First-principles data

compound, system, theory, remark, electronic reaction energy [eV], reaction free energy with each gas at 1 bar (200 °C) [eV], reaction free energy with each gas at 1 bar (300 °C) [eV], reaction free energy with each gas at 1 bar (400 °C) [eV]
reaction Ru(PhEt)(chd)(g) + 1/9 (CH3)3CNH2(g) → Ru(s) + 43/9 CH3CCH(g) + 1/9 HCN(g), "PhEt: ethylbenzene, chd: 1,3-cyclohexadiene", r2SCAN+rVV10//rev-vdW-DF2, "this method missed its lab check, putting depositions too far uphill", 8.77, 4.74, 4.00, 3.25
reaction Mo(acac)3(g) + 7/3 BH3(g) → Mo(s) + 7/3 BH2OC(CH3)(CHC(CH3)(O))(g) + 4/3 C2H4(g) + 2/3 CO2(g) + 5/6 H2(g), acac: acetylacetonate, r2SCAN+rVV10//rev-vdW-DF2, "this method missed its lab check, putting depositions too far uphill", -2.18, -3.42, -3.68, -3.93